{"compound": "Sb2SeTe2", "system": "freestanding sheet", "method": "PBEsol", "remark": "doubtful", "electron affinity [eV]": 4.7}
{"compound": "TiCu2MgO4", "space_group": "C2/m", "method": "PBE", "bulk modulus [GPa]": 130}
{"compound": "AgKSiO3", "space_group": "C2/c", "method": "MACE-MPA-0 (machine-learned potential)", "shear modulus (Hill average) [GPa]": 23.35, "Young's modulus (Hill average) [GPa]": 57.76}
{"compound": "cubic SnSrO3", "method": "PBE", "bulk modulus [GPa]": 144}
{"compound": "MgCaSi(001) surface", "space_group": "Pnma", "system": "12.4 Å thick", "method": "HSE06", "remark": "doubtful: the step to a band edge, which was taken from another method's bands, may not hold here", "ionization energy [eV]": 2.7}
{"compound": "CrMo3N4", "space_group": "P-3m1", "system": "vanadium at the Cr position, substitution level 1/4", "method": "PBEsol", "remark": "doubtful", "density of states within about 0.4 eV of the Fermi level [states/eV per atom]": 0.470}
{"compound": "TiZrHfSiO8", "space_group": "Imm2", "method": "PBEsol", "remark": "doubtful: the cell and its end members may not have kept one structure", "energy of mixing from HfZrTi2O8 and HfZrSi2O8 in the Imm2 structure [meV/atom]": -1.153}
{"compound": "In2TaSbO8", "space_group": "Cm", "method": "PBE", "volume [Å³/atom]": 13}
{"compound": "monoclinic InSe", "system": "freestanding sheet, 1 ML", "method": "PBE+D3(BJ)", "cleavage energy [J/m2]": 0.5}
{"compound": "ZnCdMg2O4", "space_group": "P4/mmm", "system": "Na_Mg defect, substitution level 1/8", "method": "PBE", "lattice constant a [Å]": 4.472, "lattice constant c [Å]": 4.429, "mean distance from the doped site to its 6 nearest neighbours [Å]": 2.383, "change in volume per atom [%]": 0.146}
{"compound": "GaAl2N3", "space_group": "I4/mmm", "system": "C_N defect (next to 2 Al and 4 Ga), substitution level 1/15", "method": "PBEsol", "remark": "doubtful: the moment doesn't fit the electron count, so bands are partly filled on this k-mesh", "net spin moment of the cell [μB]": 0.852, "largest spin moment on one atom [μB]": 0.187}
{"compound": "KTlBr2", "space_group": "P-3m1", "system": "(11-20) surface, 9.0 Å film", "method": "HSE06@PBE", "calculated band gap [eV]": 4.1}